Calculated properties

orthorhombic InAgS$_2$, Pd$_\text{In}$ center by r2SCAN, against HSE06's band edges => donor ionization energy 1.14 eV, defect acceptor level above the valence band edge 1.14 eV, min(E$_T$ − E$_V$, E$_C$ − E$_T$) for the deepest defect level 0.47 eV
AlZn$_2$O$_2$N in #36, Mn$_\text{Al}$ center by r2SCAN, against HSE06's band edges => donor ionization energy 1.32 eV, energy depth of the deepest Mn-related level 1.32 eV, defect acceptor level above the valence band edge 3.15 eV
diamond-cubic Ge in Fd-3m, interstitial Fe by r2SCAN, against HSE06's band edges => donor ionization energy 0.31 eV, min(E$_T$ − E$_V$, E$_C$ − E$_T$) for the deepest defect level 0.31 eV
BaTiO3 in Amm2, interstitial Cl by r2SCAN, against HSE06's band edges => donor ionization energy 1.87 eV, min(E$_T$ − E$_V$, E$_C$ − E$_T$) for the deepest defect level 1.87 eV
BaLi$_2$Se$_2$ in #164, H$_\text{i}$ center by r2SCAN, against HSE06's band edges => donor ionization energy 1.75 eV, defect acceptor level above the valence band edge 1.65 eV, min(E$_T$ − E$_V$, E$_C$ − E$_T$) for the deepest defect level 1.65 eV, ΔE$_{form}$(H_i, q = +1) at the VBM 0.22 eV
BeMgSi$_2$P$_4$ in #82, Sn$_\text{P}$ center by r2SCAN, against HSE06's band edges => donor ionization energy 0.97 eV, defect acceptor level above the valence band edge 1.59 eV, min(E$_T$ − E$_V$, E$_C$ − E$_T$) for the deepest defect level 0.97 eV, defect PL peak position 1.34 eV, classical barrier for nonradiative carrier capture 1.76 eV
MgPb$_2$O$_5$ in #63, Ga$_\text{Pb}$ center by r2SCAN, against HSE06's band edges => donor ionization energy 0.42 eV, defect acceptor level above the valence band edge 1.10 eV, min(E$_T$ − E$_V$, E$_C$ − E$_T$) for the deepest defect level 0.42 eV
Al$_2$Si$_2$O$_7$ in #15, Au$_\text{i}$ center by r2SCAN, against HSE06's band edges => donor ionization energy 2.88 eV, min(E$_T$ − E$_V$, E$_C$ − E$_T$) for the deepest defect level 2.88 eV, defect acceptor level above the valence band edge 4.31 eV